Simulation summary

With BLYP, we obtain for Au4Bi4O4SeS3 (Imm2, no. 44) (remark: doubtful: it includes the strain energy of another functional's geometry) an energy of mixing from AuBiOS and AuBiOSe in the Cmme structure of 1.899 meV/atom.
Calculations on Au4Bi4O4Se3S (Imm2, no. 44) with DFT (r2SCAN) yield an energy of mixing from AuBiOS and AuBiOSe in the Cmme structure of 1.949 meV/atom.